Simulation summary

With r2SCAN+D4, we obtain for Ga2GeTe2 (P3m1, #156) a cell volume per atom of 28.9 Å3/atom.
With r2SCAN meta-GGA, we obtain for the hydrogen interstitial in Pd3Pb2As (Cmc2_1, #36) a H binding energy (one added atom) of -0.50 eV, a volume change on inserting one H atom of 6.4 Å³ and a M_tot(host cell + one H atom) − M_tot(host cell) of 0.00 Bohr magnetons.
With r2SCAN+rVV10, without spin-orbit coupling, over all directions, we obtain for spinel Sn3N4 (Fd-3m) a conduction-band effective mass of 0.13 m₀.
With HSE06 fit to orders, Monte Carlo, we obtain for GdRhTe (F-43m, #216) (transition: either) a magnetic ordering temperature from HSE06 energy mapping of 20 K.
Calculations on BaWTeO5F2 (P2_1/c, #14) with DD-RSH-CAM with spin-orbit coupling yield a computed energy by which the lowest direct gap exceeds the band gap with the DD-RSH-CAM functional of 0.00 eV.
With HSE06+D3, we obtain for ordered Ga0.5Al0.5Sb (I-42d, #122) a cell volume per atom of 27.9 Å3/atom.
With r2SCAN meta-GGA, we obtain for the (0001) D88 Zr5Si3 surface (remark: on the ZrSi side of (0001), with the saddle 0.25 eV below the gas) a dissociative adsorption barrier of gas-phase H2 (r2SCAN) of 0 eV.
With HSE06 hybrid DFT, we obtain for BaTeS3 (Pnma) a computed band gap of 2.72 eV.